Calculated properties

| Crystal | Symmetry | Theory | Mean atomic volume [Å³/atom] |
|---|---|---|---|
| ZnHfSb | P4/nmm | r2SCAN+SOC | 21.0 |